[PBEsol] L12 ScAl3 in Pm-3m: mean atomic volume = 16.9 A^3/atom
[r²SCAN] Lu8Ge3VO20 in P1: mean atomic volume = 13.4 A^3/atom
[r²SCAN] Bi5TiNbWO15 in C2: mean atomic volume = 13.6 A^3/atom
[r2SCAN+rVV10] Ag2In2TeS3 in C2: mean atomic volume = 26.2 A^3/atom
[r2SCAN+rVV10] Ga7AlSb8 in F-43m: mean atomic volume = 28.5 A^3/atom
[r²SCAN] Gd3Co4Ge4 in I-43m: mean atomic volume = 17.4 A^3/atom
[HSEsol] Sr2ZnP2 in Cmc21: mean atomic volume = 24.6 A^3/atom
[r²SCAN] SmCu2Sn2 in P4/nmm: mean atomic volume = 20.6 A^3/atom
[r²SCAN] 1H-CaAlSi: mean atomic volume = 22.3 A^3/atom
[r²SCAN] In3GaO6 in Ia-3: mean atomic volume = 12.3 A^3/atom
[r2SCAN+rVV10] CsDyS2 in P6_3/mmc: mean atomic volume = 28.4 A^3/atom
[r²SCAN] Fe2Co in I4/mmm: mean atomic volume = 11.5 A^3/atom